Computed values

Compound	Space group	System	Method	Remark	Highest optical phonon frequency at Γ [cm^-1]
ordered Ta0.25Nb0.75Se2	P2/m	-	SevenNet-l3i5 (machine-learned potential)	without LO-TO splitting	257
cubic cuprous telluride	-	at p = 9 GPa	PBE	without LO-TO splitting	152